DFT results

Crystal & Space group & Case & Method & Remark & Electron affinity [eV] \\
\hline
(010)-oriented ordered CdSe0.2Te0.8 surface & Imm2, No. 44 & 11.3 Å thick film & r2SCAN & - & 3.98 \\
Ag2TeS & Cmc21 & (100) surface, 4.4 Å film & r2SCAN+rVV10 & - & 3.74 \\
(11-20)-oriented BaOsF6 surface & R-3, No. 148 & 7.5 Å thick film & r2SCAN & - & 4.81 \\
(001)-oriented manganese fluorotitanate surface & Fm-3m, No. 225 & 7.9 Å thick film & PBEsol & - & 5.23 \\
(11-20)-oriented ordered K0.8Na0.2At surface & R-3m, No. 166 & 10.0 Å thick film & HSEsol & - & 2.28 \\
(001)-oriented V2TiO5 surface & Cmcm, No. 63 & 4.9 Å thick film & r2SCAN+D3(BJ)-ATM & - & 3.42 \\
(11-20)-oriented Cd3Zn2Se2Te3 surface & R3m, No. 160 & 4.4 Å thick film & HSE06 & - & 3.21 \\
(010)-oriented Cs2TeO2F4 surface & C2/m, No. 12 & 12.5 Å thick film & MS-PBEl & - & 2.25 \\
Cd2SnSiAs4 & I-4 & (100) surface, 6.0 Å film & r2SCAN & - & 3.77 \\
AuAlS2 & P2/c & (110) surface, 12.6 Å film & r2SCAN & - & 4.90 \\
SnHg3Se4 & Pmn21 & (110) surface, 11.4 Å film & HSE06 & - & 3.54 \\
AgF2 & I4/mcm & (100) surface, 8.3 Å film & r2SCAN+rVV10 & - & 7.22 \\
Ti2PdS6 & P-1 & sheet, 1 layer & MS-B86bl & - & 5.08 \\
(11-20)-oriented ZnInAsTe surface & R3m, No. 160 & 8.6 Å thick film & HSE06 & - & 3.76 \\
BaBi2O4 & C2/m, No. 12 & atomically thin sheet, layer number N = 1 & rVV10 & - & 1.93 \\
(010)-oriented barium calcium tungsten oxide surface & C2/m, No. 12 & 8.8 Å thick film & WC & - & 2.50 \\
Li2BrI & I-42d & (110) surface, 6.4 Å film & r2SCAN+D4 & - & 1.59 \\
CuAsSe2 & Pnma & sheet, 1 layer & r2SCAN+D3(BJ) & - & 4.49 \\
Bi2SSeI2 & - & Te_I (site 2 of 2) in a sheet, substituted fraction x = 1/12 & HSE06 & doubtful & 5.88 \\
InGaNAs & R3m & (11-20) surface, 5.6 Å film & r2SCAN+D3(BJ) & - & 4.55 \\
MgCdHgS3 & Imm2 & (010) surface, 10.3 Å film & MS-PBEl & - & 4.03 \\
(001)-oriented BaAgSn surface & P213, No. 198 & 7.3 Å thick film & PBEsol & - & 2.44 \\
(100)-oriented ordered Rb0.5Li0.5Br surface & Immm, No. 71 & 4.3 Å thick film & vdW-DF3-opt2 & - & 2.19 \\
(100)-oriented ordered In0.8Ga0.2N surface & Imm2, No. 44 & 6.9 Å thick film & HSE06 & - & 4.32 \\
(11-20)-oriented BaOsFeO6 surface & P312, No. 149 & 7.6 Å thick film & HSE12 & doubtful: this k-mesh is coarse for a metal & 5.04 \\
In4Te3S & - & sheet & GAM & doubtful & 4.21 \\
(11-20)-oriented NaIrS2 surface & P-3m1, No. 164 & 7.3 Å thick film & r2SCAN & - & 4.09 \\
(110)-oriented gadolinium digermanate surface & C2/m, No. 12 & 16.6 Å thick film & r2SCAN & - & 2.58 \\
(110)-oriented Ga2GeSe surface & I-42d, No. 122 & 4.0 Å thick film & HISS & - & 3.53 \\
Cs2MnCl6 & Fm-3m & (110) surface, 3.6 Å film & HSE06 & - & 5.02 \\
BaGaAl & P-6m2 & (11-20) surface, 4.4 Å film & vdW-DF-C09 & - & 2.39 \\
Tl2ZrBr6 & R-3 & sheet, 1 layer & rVV10 & - & 4.19 \\